Q: What does r2SCAN give for SnHg4Se2Te3 in R3m (on the lattice of SnPb4Se2Te3)?
A: The density of states within about 0.2 eV of the Fermi level is 0.196 states/eV per atom.

Task: estimate the r2SCAN-L result for TiN (titanium mononitride) (+2.4% shear strain between [001] and [110]).
Answer: density of states within about 0.2 eV of the Fermi level 0.433 states/eV per atom, mean Fermi velocity 6.795 10⁵ m/s, energy relative to the unstrained cell 2.975 meV/atom and shear stress 4.134 GPa

Q: What does rSCAN give for hexagonal molybdenum monophosphide (+1.2% shear strain between [11-20] and [0001])?
A: The density of states within about 0.2 eV of the Fermi level is 0.383 states/eV per atom and the mean Fermi velocity is 6.313 10⁵ m/s.

Task: estimate the LDA result for MoNb5 in Cmmm.
Answer: density of states within about 0.2 eV of the Fermi level 1.232 states/eV per atom

Q: What does PBEsol give for TiRhAg2 in I4/mmm (at 4.5 GPa)?
A: The density of states within about 0.2 eV of the Fermi level is 0.409 states/eV per atom and the mean Fermi velocity is 4.109 10⁵ m/s.

Q: What does HSE06 give for Zr2PdN in R3m?
A: The density of states within about 0.2 eV of the Fermi level is 0.483 states/eV per atom and the mean Fermi velocity is 3.667 10⁵ m/s.

Task: estimate the HSE06 result for In3VZr2 in R-3m (on the lattice of Zr2VAl3).
Answer: density of states within about 0.2 eV of the Fermi level 0.332 states/eV per atom, spin polarisation near the Fermi level 13.36 % and largest spin moment on one atom 2.079 μB

Task: estimate the LDA result for Ni7Mn in Fm-3m.
Answer: density of states within about 0.2 eV of the Fermi level 1.484 states/eV per atom, spin polarisation near the Fermi level -36.84 % and largest spin moment on one atom 2.841 μB

Task: estimate the r2SCAN result for Ni2AlFe3 in P3m1.
Answer: density of states within about 0.2 eV of the Fermi level 0.896 states/eV per atom, spin polarisation near the Fermi level -63.62 % and largest spin moment on one atom 2.970 μB

Task: estimate the LDA result for ScAg5 in P4/mmm.
Answer: density of states within about 0.2 eV of the Fermi level 0.436 states/eV per atom

Q: What does optB86b-vdW give for ε-Cu3Sn in Pmmn?
A: The density of states within about 0.2 eV of the Fermi level is 0.267 states/eV per atom.

Task: estimate the LDA (VWN) result for TaNbV4 in F-43m.
Answer: density of states within about 0.2 eV of the Fermi level 1.556 states/eV per atom